At the PBEsol level, a neutral Sn vacancy (site 2 of 2) in Sn3N4 (space group P31c) (28-atom cell, N-rich) shows a formation energy of 9.00 eV.
At the LDA level, a two-dimensional (2D) nanosheet of monoclinic CoFeO₄ (space group P2/m) (2 layers) shows a density of states within about 0.2 eV of the Fermi level of 0.686 states/eV per atom, a spin polarisation near the Fermi level of -75.72 % and a largest spin moment on one atom of 1.809 μB.
According to PBEsol, tetragonal AlAg₂SrSb (space group I4mm) has a density of states within about 0.4 eV of the Fermi level of 0.284 states/eV per atom.
According to PBE+D3(BJ), molybdenum-site tungsten (WMo) in 2H-MoS₂ (1 in 8) has a substitution energy of 0.14 eV.
At the PBEsol level, a (110)-oriented surface of GaAs (16.0 Å film) shows an ionization potential of 4.93 eV. Measurements on the (110) surface of GaAs (F-43m) find an ionisation energy of 5.4 eV (single crystal, (110) face, cleaved surface, photoelectric yield spectra).
At the PBEsol level, the neutral copper vacancy (VCu) in B2 CuY (32-atom cell) shows a density of states within about 0.4 eV of the Fermi level of 0.762 states/eV per atom.
According to PBE, a (001)-oriented surface of monoclinic Al₂NiCo (space group P2₁) (4.6 Å film) (remark: doubtful: it includes the strain energy of another functional's geometry) has a surface energy of 1.83 J/m².
According to r2SCAN, cubic ordered Si₀.₃₇₅Ge₀.₆₂₅ (space group P4̄3m) has a transverse speed of sound in a polycrystal of 3.775 km/s and an elastic Debye temperature of 444.2 K.
At the PET-MAD-S 1.6 (machine-learned potential) level, a (112̄0)-oriented surface of rhombohedral AlGaNP (space group R3m) (7.1 Å film) shows a surface energy of 0.60 J/m².
At the HSE06 level, rock-salt ScP shows a computed gap between filled and empty levels of 0.000 eV.
At the PET-OMAD-S (machine-learned potential) level, YAl3Ga2N6 (space group Pmm2) shows a highest zone-centre vibration of the computed cell of 737.6 cm⁻¹.
At the PBE+D3(BJ) level, a neutral native hafnium interstitial (Hfᵢ) in trigonal ordered Hf₀.₅Zr₀.₅S₂ (space group P3̄m1) (36-atom cell) shows a largest shift of a host atom of 0.124 Å.
According to SevenNet-0 (machine-learned potential), a (001)-oriented surface of monoclinic SnMgO₃ (space group C2/m) (6.0 Å film) has a surface energy of 0.84 J/m².
At the r2SCAN level, silicon-site phosphorus (PSi) in trigonal Ge₅Si (space group P3m1) (1 in 4) (remark: doubtful: it includes the strain energy of another functional's geometry) shows a substitution energy of 0.55 eV.
According to PBE, orthorhombic Ni₂CoSi₆ (space group Immm) has a density of states within about 0.4 eV of the Fermi level of 0.189 states/eV per atom.
At the LDA level, Mn2ZnAl (space group P4/mmm) shows a net magnetic moment of 1.23 μB per atom.
According to PBEsol, a thin film exposing the (0001) face of GaBa₃N₃ (about 8 Å thick (on the ordered crystal's own axes)) has an electron affinity of 2.36 eV.
At the PBE level, a neutral cobalt-on-silicon antisite (CoSi) in B20 CoSi (32-atom cell) shows a mean outward shift of the defect site's first shell of neighbours of 0.002 Å and a largest shift of a host atom of 0.112 Å.
According to PBEsol, a neutral Cu vacancy in CuCr2S4 (space group I41/amd) (28-atom cell) has a density of states within about 0.4 eV of the Fermi level of 0.422 states/eV per atom, a spin polarisation near the Fermi level of 76.11 %, a net spin moment of the cell of 19.12 μB and a largest spin moment on one atom of 2.355 μB.
At the r2SCAN level, germanium-site antimony (SbGe) in rhombohedral ordered Ge₀.₁₂₅Si₀.₈₇₅ (space group R3) (1 in 4) shows a lattice constant a of 9.504 Å, a lattice constant c of 5.784 Å, a mean distance from the doped site to its 4 nearest neighbours of 2.608 Å and a change in volume per atom of 1.276 %.
According to PET-MAD-S 1.6 (machine-learned potential), PbSi3Ge4 (space group P-43m) has a volume of 23.7 Å³ per atom.
At the PBE level, monoclinic Pb₄Tl₃CsBr₁₂ (space group Pm) (remark: doubtful: the cell and its end members may not have kept one structure) shows an energy of mixing from CsPbBr3 and TlPbBr3 in the Pnma structure of 2.343 meV/atom.
According to MACE-MPA-0 (machine-learned potential), a neutral Co interstitial in WCoSi4 (space group P4/mmm) (24-atom cell, from the pure elements) has a formation energy of -0.31 eV.
At the PBE level, a (010)-oriented surface of monoclinic ordered GaAs₀.₈Sb₀.₂ (space group Cm) (8.1 Å film) (remark: doubtful: it includes the strain energy of another functional's geometry) shows a surface energy of 0.51 J/m².